We ran HSE on orthorhombic VAgRb2S4 [Fddd] and found that its computed band gap E_g is 2.4 eV.
We ran GW (G0W0@HSE06) on monoclinic PmTl3Se3 [P2_1/m] (remark: 4f levels left out) and found that its computed band gap E_g is 1.9 eV.
We ran HSE on triclinic BaSi7P10 [P1] and found that its computed band gap E_g is 1.4 eV.
We ran r²SCAN on orthorhombic Bi2CaO5 [Pbca] and found that its computed band gap E_g is 1.0 eV.